DFT results

Crystal	Space group	Case	Method	Result
Li7V2O6F3	No. 63	-	r2SCAN+U	formation energy from the elements -2.69 eV/atom
Hf3BeB5	No. 189	spin-orbit: if heavy	Ziman's formula (on r2SCAN's electron-phonon coupling, with PBEsol's spin-orbit correction)	temperature coefficient of the phonon-limited resistivity at 300 K 0.484 % per K